Calculated properties

| compound | system | method | remark | shortest titanium–oxygen distance for 6-coordinate titanium [Å] | maximum Ti–O bond length for Ti with coordination number 6 [Å] | Ti–I bond length at 6-coordinated Ti [Å] |
|---|---|---|---|---|---|---|
| an NbOI2-type monolayer of TiOI2 | relaxed from a polar start | r2SCAN+rVV10 | not checked against measurements | 1.71 | 2.10 | 2.80 |